Computed values

| Compound | Space group | Case | Functional | Result |
|---|---|---|---|---|
| Cd₃Mg | - | (0001)-cut slab, roughly 10 Å in thickness, outermost Mg sites occupied by Li | DFT (PBEsol) | mean distance to the closest neighbouring atom 3.056 angstrom; thickness t measured between outermost atomic centres 7.644 angstrom; nearest-neighbour distance from a substitution site to the rest of the slab 3.055 angstrom |
| hexagonal MoZrN₂ | No. 174 | - | r2SCAN meta-GGA | a 5.248 angstrom; length of lattice vector c 5.868 angstrom |